DFT results

Calculations on Cl5CoKMn (C2/c, No. 15) with DFT-HSE06 yield a size of the largest magnetic moment inside any manganese atomic sphere of 4.43 μB and a size of the largest magnetic moment inside any cobalt atomic sphere of 2.60 μB.